Within the study of adsorption in HSE06 (starting from r²SCAN+rVV10's structures), the (010) surface of monoclinic MgBe<sub>2</sub>Se<sub>3</sub> (space group Cc) is found to have a DFT-HSE06 adsorption energy of atomic oxygen of 1.32 eV, a DFT-HSE06 adsorption energy of atomic sulfur of 0.57 eV and a difference in adsorption energies (O minus S) at the HSE06 level of 0.75 eV.

triclinic Tl<sub>8</sub>Sn<sub>8</sub>SbP<sub>7</sub>S<sub>32</sub> (space group P1) was studied in HSEsol, where its E<sub>f</sub> equals -0.41 eV/atom.

Within r2SCAN, tetragonal Ho<sub>5</sub>GaS<sub>4</sub> (space group I4/m) (remark: 4f levels left out) is found to have a calculated bandgap of 0.00 eV.

The (031) surface of Y6CoTe2 (space group Amm2) was studied in r2SCAN, where its surface energy σ equals 0.79 J m-2.

monoclinic Ag<sub>2</sub>HgSnTeSe<sub>3</sub> (space group Cm) was studied in derived from HSE06, and from the study of doping limits (r²SCAN+rVV10, against HSE06's band edges), where its separation of the n-type and p-type Fermi-level pinning energies equals 0.38 eV.

The (109) surface of Fe5Ni4 (space group I4/mmm) was studied in r2SCAN, where its surface energy σ equals 2.33 J m-2.

Within rev-vdW-DF2, cubic Si<sub>15</sub>AsF<sub>64</sub> (space group P-43m) is found to have a ρ of 2.19 g/cm3 and a decomposition energy (negative if stable) of 20 meV per atom.

hexagonal Zr<sub>3</sub>Ti<sub>2</sub>Ga<sub>3</sub> (space group P6<sub>3</sub>/mcm) was studied in r²SCAN+rVV10, where its K<sub>0</sub> equals 120 GPa.

A neutral vacancy on the In sublattice in monoclinic Rh<sub>2</sub>InTe (space group P2<sub>1</sub>/c) (In-rich growth conditions) was studied in r2SCAN, where its formation enthalpy equals 3.19 eV.

Within r2SCAN, hexagonal PaFeAl (space group P-62m) (elements: metals) is found to have a minimum anti-site pair energy of 1.05 eV.

Within r2SCAN, orthorhombic KSi<sub>3</sub>As<sub>3</sub> (space group Pbam) is found to have a volume per atom of 25.6 Å³ per atom.

Interstitial O in Sc2O3 (space group R-3c) was studied in r2SCAN, where its binding energy of an extra oxygen atom to the host lattice equals -1.31 eV, its relaxation volume of one O interstitial equals 5.1 Å3 and its M<sub>tot</sub>(host cell + one O atom) − M<sub>tot</sub>(host cell) equals 0.00 Bohr magnetons.

Within the study of adsorption in HSE06+D4 (starting from r²SCAN's structures), the (10-10) surface of Ca2Pd6P3 (space group P-62m) is found to have an OH adsorption energy (HSE06+D4) of -1.24 eV, a HSE06-D4 E<sub>ad</sub> of O of -1.08 eV and a difference in adsorption energies (O minus OH) at the HSE06-D4 level of 0.17 eV.

Within r²SCAN+rVV10, the (20-3) surface of Ge3SbTe6 (space group P21/m) is found to have a surface energy σ of 0.26 J m-2.

The (10-10) surface of rhombohedral Ca<sub>4</sub>IrO<sub>6</sub> (space group R-3c) was studied in r²SCAN+rVV10, where its surface energy σ equals 1.35 J m-2.

trigonal ordered Mg<sub>0.5</sub>Zn<sub>0.5</sub>Te<sub>0.5</sub>S<sub>0.5</sub> (space group P3m1) was studied in r²SCAN+rVV10, where its E<sub>f</sub> equals -1.04 eV/atom.

Within r2SCAN, orthorhombic ZnScCrS<sub>4</sub> (space group Imma) is found to have a net spin moment of 0.00 μB/atom.

Within r2SCAN, Heusler Co<sub>2</sub>MnSb (space group Fm-3m) is found to have a maximum local magnetic moment of 3.60 Bohr magnetons, a magnetic polarization J of 1.31 T, an abs(P(E<sub>F</sub>)) of 100 % and an E(lowest non-FM order) − E(FM) of 210 meV per magnetic atom.

Within HSE06, hexagonal La<sub>3</sub>MnGaSe<sub>7</sub> (space group P6<sub>3</sub>) is found to have a calculated minimum vertical gap between the valence and conduction bands of 2.83 eV and a calculated E<sub>g</sub>^SOC of 2.60 eV.

Within r2SCAN, monoclinic Hf<sub>2</sub>Cr<sub>2</sub>C<sub>3</sub> (space group C2/m) is found to have a maximum local magnetic moment of 1.23 Bohr magnetons, a magnetic polarization J of 0.00 T, an abs(P(E<sub>F</sub>)) of 0.00 % and an E(lowest non-FM order) − E(FM) of -30 meV per magnetic atom.

Within r2SCAN, the (110) surface of Th6Mn23-type Y6Fe23 (space group Fm-3m) is found to have a surface energy σ of 1.86 J m-2.

Within r2SCAN, tetragonal CaCuN (space group P4<sub>2</sub>/mmc) is found to have a ρ of 4.30 g/cm3, a decomposition energy (negative if stable) of -62 meV per atom and a cohesive energy (E<sub>coh</sub>) of 4.25 eV/atom.

Within r2SCAN, orthorhombic La<sub>3</sub>Ni<sub>4</sub>P<sub>4</sub> (space group Immm) is found to have a ρ of 6.77 g/cm3, a decomposition energy (negative if stable) of 35 meV per atom, a cohesive energy (E<sub>coh</sub>) of 5.16 eV/atom and a Fermi-level density of states of 0.44 per eV per atom.

Within r2SCAN, the (112) surface of D022 TaGa<sub>3</sub> is found to have a surface energy σ of 1.24 J m-2.